When the etch reaction LaCl3(s) + HNMe2(g) → LaCl2(NMe2)(g) + HCl(g) of bulk LaCl3 (space group P63/m) is calculated with HSE06-D3(BJ)//r2SCAN+rVV10 (remark: only r2SCAN+rVV10 has a lab check's verdict), the overall ΔE per removed atom is 4.90 eV.
We ran ωB97M-V//r2SCAN+rVV10 on the reaction Mg* + 2 F* + 2 HI(g) → Mg vacancy + MgI2(g) + 2 HF(g) at a top Mg atom (originally bonded to 5 F) on MgF₂ (110) (1.58 nm² slab cell) (remark: r2SCAN+rVV10 missed its lab check on which materials etch) and found that its overall ΔE per removed atom is 5.40 eV.
We ran rev-vdW-DF2//r2SCAN+rVV10 on the reaction Hf* + 4 F* + 2 Zn(C2H5)2(g) → Hf vacancy + HfF2(C2H5)2(g) + 2 ZnF(C2H5)(g) at a top Hf atom (originally bonded to 6 F) on HfF₄ (-111) (1.78 nm² slab cell) (remark: r2SCAN+rVV10 missed its lab check on which materials etch) and found that its overall ΔE per removed atom is 4.53 eV.
We ran r2SCAN+rVV10 on the reaction Al* + 3 F* + Htfac(g) → Al vacancy + AlF2(tfac)(g) + HF(g) (tfac = trifluoroacetylacetonate) at a top Al atom (originally bonded to 5 F) on α-AlF₃(01-12) at the pentacoordinated surface site (1.92 nm² slab cell) (remark: this method missed its lab check on which materials etch) and found that its overall ΔE per removed atom is 4.66 eV.
We ran HSE06-D3(BJ)//r2SCAN+rVV10 on the etch reaction MnCl2(s) + 2 N2H4(g) → MnCl2(N2H4)2(g) of bulk crystalline MnCl₂ (space group R-3m) (remark: only r2SCAN+rVV10 has a lab check's verdict) and found that its overall ΔE per removed atom is 0.14 eV.
When the reaction Ga* + 3 F* + 2 CH3CN(g) → Ga vacancy + GaF3(CH3CN)2(g) at a top Ga atom (originally bonded to 5 F) on GaF₃(01-12) (5-fold-coordinated site) (2.01 nm² slab cell) is calculated with r2SCAN+rVV10 (remark: not checked against measurements), the overall ΔE per removed atom is 3.03 eV.
We ran RPBE//r2SCAN+rVV10 on the reaction Ca* + 2 F* + Zn(C2H5)2(g) → Ca vacancy + CaF(C2H5)(g) + ZnF(C2H5)(g) at a top Ca atom (originally bonded to 7 F) on CaF₂ (111) (1.52 nm² slab cell) (remark: r2SCAN+rVV10 missed its lab check on which materials etch) and found that its overall ΔE per removed atom is 6.34 eV.
When the reaction Sn* + 4 iPrOH(g) → Sn vacancy holding 4 H + Sn(OiPr)4(g) at a top Sn atom (originally bonded to 5 O) on bare rutile SnO2(110) (1.29 nm² cell) is calculated with HSE06-D3(BJ)//r2SCAN+rVV10 (remark: r2SCAN+rVV10 missed its lab check on which materials etch; sensitive to the slab's thickness), the overall ΔE per removed atom is -0.36 eV.
We ran r2SCAN+rVV10 on the reaction Zr* + 4 F* + 4 SiH4(g) → Zr vacancy + ZrH4(g) + 4 SiH3F(g) at a top Zr atom (originally bonded to 6 F) on amorphous ZrF4 (1.39 nm² cell) (remark: this method missed its lab check on which materials etch; one site of one small amorphous model) and found that its overall ΔE per removed atom is 8.03 eV.
We ran RPBE//r2SCAN+rVV10 on the etch reaction Ni(s) + 2 HCl(g) + PMe3(g) → NiCl2(PMe3)(g) + H2(g) of crystalline Ni (space group Fm-3m) (remark: only r2SCAN+rVV10 has a lab check's verdict; a structure isn't fully relaxed; another spin state is close in energy) and found that its overall ΔE per removed atom is -0.45 eV.
We ran r2SCAN+rVV10 on the etch reaction LiF(s) + NH3(g) → Li(NH2)(g) + HF(g) of bulk crystalline LiF (space group Fm-3m) and found that its overall ΔE per removed atom is 4.67 eV.
We ran HSE06-D3(BJ)//r2SCAN+rVV10 on the reaction Zr* + 4 F* + NH3(g) → Zr vacancy + ZrF4(NH3)(g) at a top Zr atom (originally bonded to 6 F; already out on the surface, 6.4 Å from its lattice site) on fluorinated (-111) surface of monoclinic ZrO₂ with 18.0 F atoms per nm² (reconstructed surface, 1.33 nm² cell) (remark: not checked against measurements; the surface has many rebuilt forms, and lower ones may exist; the surface is metastable, as it has a lower form) and found that its overall ΔE per removed atom is 1.46 eV.